First-principles data

DFT (LDA) predicts that Sn$_{2}$Cd$_{7}$ (No. 162) (on the lattice of In7Sn2) has a DOS within ~0.2 eV of E$_{F}$ of 0.410 states/eV per atom.
DFT-HSE06 gives Au$_{2}$GeSe$_{3}$ (No. 9) a theoretical smallest direct gap of 1.678 eV.
SG4 gives NbZnAgO$_{4}$ (No. 82) (+1.5% biaxial strain in the (001) plane) a m$_{e}$* of 0.61 m0.
DFT-PBEsol gives Re$_{3}$TaTi (No. 42) (-3.6% biaxial strain in the (001) plane, other dimensions held) a theoretical bandgap energy of 0.00 eV.
DFT-HSE06 predicts that InCs$_{2}$Cl$_{5}$ (No. 123) has a lattice constant a of 7.572 Å, a lattice constant c of 5.208 Å, a density of 3.103 g cm⁻³ and a mean nearest-neighbour (NN) spacing of 2.816 Å.
DFT (LDA) predicts that B20 chromium monogermanide (-1.5% uniaxial strain along [111]) has a DOS within ~0.2 eV of E$_{F}$ of 0.942 states/eV per atom, a spin polarization around the Fermi energy of 33.29 % and a maximum atom-resolved spin moment of 0.886 Bohr magnetons.
DFT-PBEsol gives V2WFe2 (R-3m) a total magnetic moment per atom of 0.55 μB/atom.
DFT (LDA) predicts that ZrSnSSe$_{3}$ (No. 11) has a m$_{e}$* of 0.80 m0.
SevenNet-l3i5+D3(BJ) (machine-learned potential) gives zinc metasilicate (ZnSiO$_{3}$) (No. 62) (remark: without LO-TO splitting) a highest-frequency Γ mode without LO–TO splitting of 774 cm⁻¹.
r²SCAN-L gives Li4OBr2 (I4/mmm) (+2% biaxial strain in the (110) plane) a m$_{e}$* of 0.46 m0.
HISS gives Pd$_{3}$IrY$_{2}$ (No. 166) a theoretical bandgap energy of 0.00 eV.
MACE-MPA-0 (machine-learned potential) predicts that Mg2PtSn (Cmc21) (remark: without LO-TO splitting) has a highest-frequency Γ mode without LO–TO splitting of 249 cm⁻¹.
WC predicts that Zr6PtSn (Pm-3) has a theoretical bandgap energy of 0.00 eV.
SevenNet-0 (machine-learned potential) gives Pb$_{7}$S$_{3}$SeTe$_{3}$ (No. 160) an incompressibility of 42 GPa.
rSCAN gives InCo$_{2}$Mn (No. 225) a total magnetic moment per atom of 1.43 μB/atom.
PBE0 gives PbMg2S3 (P3m1) a theoretical bandgap energy of 2.90 eV.